Calculations on one impact of a neutral 50 eV Ar atom on pristine Ge(100) in the p(2×2) asymmetric-dimer structure (normal incidence, impact parameter 0.78 Å to Ge (3.0 Å below the top) and 1.28 Å to another Ge (4.4 Å below the top), slab at 0 K, depths below the host's highest atom, negative above it) with r²SCAN molecular dynamics (remark: one trajectory, not a mean) yield an E_kin,proj(t = 26.7 fs) of 32.59 eV, an E_kin,proj(t = 30 fs) of 20.41 eV, an E_kin,proj(t = 89.8 fs) of 3.08 eV, an E_kin,proj(t = 218.1 fs) of 0.56 eV, an E_kin,proj(t = 419.1 fs) of 0.84 eV and an E_kin,proj(t = 608.1 fs) of 0.88 eV.
With r²SCAN molecular dynamics, we obtain for one impact of a neutral 25 eV Kr atom on bare Mo(110) (incident along the normal, on a line that passes 0.87 Å from Mo at the top and 0.84 Å from Mo 2.1 Å below the top, slab at 0 K, depths below the host's highest atom, negative above it) (remark: one trajectory, not a mean) an E_kin,proj(t = 51.2 fs) of 4.81 eV, an E_kin,proj(t = 77 fs) of 1.62 eV, an E_kin,proj(t = 104.4 fs) of 2.66 eV, an E_kin,proj(t = 130.3 fs) of 3.02 eV, an E_kin,proj(t = 179.2 fs) of 3.09 eV and an E_kin,proj(t = 203.5 fs) of 3.07 eV.
With r²SCAN molecular dynamics, we obtain for one impact of a neutral 25 eV Kr atom on Si0.5Ge0.5(100)-(2×1), with one Cl on each dimer atom (incident along the normal, on a line that passes 0.53 Å from Cl 2.0 Å above the top and 1.22 Å from Ge at the top, slab at 0 K, depths below the host's highest atom, negative above it) (remark: one trajectory, not a mean) an E_kin,proj(t = 1.3 fs) of 25.02 eV, an E_kin,proj(t = 9.8 fs) of 24.96 eV, an E_kin,proj(t = 18.5 fs) of 24.11 eV, an E_kin,proj(t = 27.5 fs) of 19.12 eV, an E_kin,proj(t = 33.7 fs) of 12.16 eV and an E_kin,proj(t = 41.1 fs) of 6.19 eV.
Calculations on one impact of a neutral 25 eV Ar atom on bare (100)-oriented TiN surface (incidence: normal, aim offset: 0.1 Å from center of widest top-layer gap, impact parameters: 1.40 Å (N, top) and 1.58 Å (N, top), slab: 0 K, depth origin: highest host atom (negative = above)) with r²SCAN molecular dynamics (remark: one trajectory, not a mean) yield an E_kin,proj(t = 37.1 fs) of 1.68 eV, an E_kin,proj(t = 78.8 fs) of 1.18 eV, an E_kin,proj(t = 101.3 fs) of 2.37 eV, an E_kin,proj(t = 118.1 fs) of 3.13 eV, an E_kin,proj(t = 149.3 fs) of 4.00 eV and an E_kin,proj(t = 163.5 fs) of 4.00 eV.